crystal & space group & method & remark & result \\
\hline
Sc₂TaC₂ & C2/c & MACE-MPA-0 (machine-learned potential) & - & Hill-averaged shear modulus GH 93.47 GPa; polycrystalline Young's modulus (Hill) 230.3 GPa; Poisson's ratio (Voigt–Reuss–Hill average) 0.232; polycrystalline longitudinal sound velocity 6.290 km/s; speed of sound (shear waves, polycrystal) 3.715 km/s; elastic-constant Debye temperature TD 503.0 K \\
ordered MnIn₀.₅Al₀.₅ & P4/mmm & DFT-r2SCAN & doubtful & Hill-averaged shear modulus GH 49.78 GPa; polycrystalline Young's modulus (Hill) 122.7 GPa; C11 146.7 GPa; C12 34.83 GPa; C13 54.22 GPa; C33 110.4 GPa \\
WRuIr₂ & Ama2 & SevenNet-l3i5 (machine-learned potential) & - & Hill-averaged shear modulus GH 106.9 GPa; polycrystalline Young's modulus (Hill) 291.0 GPa; Poisson's ratio (Voigt–Reuss–Hill average) 0.361; polycrystalline longitudinal sound velocity 5.099 km/s; speed of sound (shear waves, polycrystal) 2.379 km/s; elastic-constant Debye temperature TD 325.5 K \\
In₂Ga₃AlNP₅ & Cm & PET-MAD-S 1.6 (machine-learned potential) & - & Hill-averaged shear modulus GH 45.42 GPa; polycrystalline Young's modulus (Hill) 115.1 GPa; maximum zone-centre vibrational frequency of the computational cell 533.8 cm^-1; ΔH_mix relative to In₅AlNP₅ (Cm) and Ga₅AlNP₅ (Cm) -11.13 meV/atom; Poisson's ratio (Voigt–Reuss–Hill average) 0.267; HV (empirical estimate) 6.858 GPa \\